r2SCAN, with a whole hole predicts that Cu3PS4 (copper thiophosphate) (space group Pmn21) (element: S, hole: whole) has a position of the first maximum in the first derivative of the full-core-hole S K-edge XAS spectrum of 2471.3 eV, a full-core-hole first-peak position in S 1s XAS of 2471.8 eV, a S K-edge XANES first-peak cross section (full core hole) of 0.156 Mb and a S K-edge XANES main peak position with a full core hole of 2471.8 eV.